First-principles data

formula	space group	functional	remark	atomic volume [Å³/atom]
hexagonal Mn<sub>3</sub>Ni	P6<sub>3</sub>/mmc	PET-OMat-S (machine-learned potential)	-	10.7
tetragonal EuCo<sub>2</sub>P<sub>2</sub>	I4/mmm	r2SCAN	doubtful: it relaxed to a cell whose proportions differ from the given one's by over 8%	15.4
Pb4Cd2TeSe5	C2	PBEsol	-	27.2
monoclinic SrGeV<sub>2</sub>O<sub>8</sub>	C2/m	PET-OMAD-S (machine-learned potential)	-	13.8